Computed values

Within r²SCAN+rVV10, a surface O atom (bonded to H and Si, and to In of the adsorbate; donating an H bond to O; level with the adsorbate-free surface's top heavy atom) beside intact adsorbed InEt3 on low-cristobalite SiO2 (101) facet terminated by single silanols at 4.9/nm² (adsorbed at a surface density of 0.61 × 10¹⁴ per cm²) is found to have an O–H bond length of 0.97 Å, an O–Si bond length of 1.64 Å, a substrate–adsorbate bond distance d(O–In) of 2.40 Å and a H···O distance of the donated hydrogen bond of 2.17 Å.
Within r²SCAN+rVV10, a surface O atom (bonded to H and 2 Al; accepting an H bond from O, donating an H bond to Cl, donating an H bond to O; 2.5 Å below the adsorbate-free surface's top heavy atom) beside reacted ClF3 (split into ClFO (with O from the slab, with no bond to the surface) and 2 × F (on Al)) on a-Al2O3 (7.2 OH/nm²) (adsorbed at a surface density of 0.90 × 10¹⁴ per cm²) (remark: one small patch, and a learned potential made the glass; the surface is metastable, as it has a lower form; other products may be lower) is found to have an O–H bond length of 1.02 Å, an O-Al bond length (min) of 1.80 Å, a longest O–Al bond of 1.83 Å, a H···O distance of the donated hydrogen bond of 1.54 Å, a H···Cl distance of the donated hydrogen bond of 2.32 Å and a H···A hydrogen-bond length (accepted from O) of 1.97 Å.